Simulation summary

Cd4Zn2Se5Te (Cm, monoclinic), neutral Zn monovacancy (VZn) (next to 3 Se and 1 Te), 36-atom cell | AM05 (remark: doubtful: the moment doesn't fit the electron count, so bands are partly filled on this k-mesh) | M_tot per cell 1.074 μB | maximum site-projected spin moment 0.406 μB
rhombohedral LAO, W substitutional on Al (WAl), 1 in 8 | r2SCAN+D3(BJ)-ATM | M_tot per cell 3 μB
Na4BaAs2 (R-3m, rhombohedral), neutral Ba-on-Na antisite defect (BaNa) (11-fold site), 28-atom cell | r²SCAN (remark: doubtful: the moment doesn't fit the electron count, so bands are partly filled on this k-mesh) | M_tot per cell 0.778 μB | maximum site-projected spin moment 0.051 μB
Cs3MgH5 (I4/mcm, tetragonal), Bi substitutional on Mg (BiMg), 1 in 4 | r²SCAN | M_tot per cell 1 μB | maximum site-projected spin moment 0.229 μB
Al3N2P (Cm, monoclinic), neutral N monovacancy (VN) (site 1 of 4), 36-atom cell | r2SCAN+D4 (remark: doubtful) | M_tot per cell 0.997 μB
ZnO (F-43m), Fe substituting for Zn, 1 in 16 | GGA-PBEsol (remark: doubtful: the moment doesn't fit the electron count, so bands are partly filled on this k-mesh) | M_tot per cell 4.415 μB | maximum site-projected spin moment 3.470 μB
BaYAgS2Se (Cmcm, orthorhombic), As substitutional on Se (AsSe), 1 in 6 | HSE (remark: doubtful) | M_tot per cell 1 μB | maximum site-projected spin moment 0.285 μB
B-type Sc2O3 (C2/m), Pt substituting for Sc (site 3 of 3), 1 in 12 | rVV10 | M_tot per cell 1 μB | maximum site-projected spin moment 0.567 μB
Ag5InF8 (I-4, tetragonal), neutral native F interstitial (F_i), 28-atom cell | DFT-LDA (remark: doubtful) | M_tot per cell 0.000 μB | maximum site-projected spin moment 0.000 μB
RbNa2AcI6 (R3, rhombohedral), Ba substitutional on Ac (BaAc), 1 in 4 | r2SCAN+D3(BJ)-ATM | M_tot per cell 0.998 μB | maximum site-projected spin moment 0.179 μB
Mg2Cd4SeTe5 (P3m1, trigonal), I substitutional on Te (ITe) (site 1 of 5), 1 in 15 | GGA-PBEsol (remark: doubtful: the moment doesn't fit the electron count, so bands are partly filled on this k-mesh) | M_tot per cell 0.521 μB | maximum site-projected spin moment 0.030 μB
FrLuS2 (P63/mmc, hexagonal), Hf substitutional on Lu (HfLu), 1 in 8 | r²SCAN (remark: doubtful) | M_tot per cell 0.333 μB | maximum site-projected spin moment 0.111 μB
TaWReS6, Cl substitutional on S (ClS) (next to 1 Re and 2 W) in a sheet, 1 in 30 | GGA-PBEsol | M_tot per cell 1 μB | maximum site-projected spin moment 0.524 μB
Mg2MnCl6, O substitutional on Cl (OCl) (next to 1 Mg and 2 Mn) in a sheet, 1 in 18 | DFT-LDA | M_tot per cell 14 μB | maximum site-projected spin moment 4.385 μB
NaMnSi2O6 (C2/c), Ni substituting for Mn, 1 in 4 | r2SCAN+rVV10 | M_tot per cell 13 μB | maximum site-projected spin moment 3.407 μB
Cs2NbSeCl5 (I4mm), Br substituting for Se, 1 in 4 | MS0 | M_tot per cell 1 μB | maximum site-projected spin moment 0.785 μB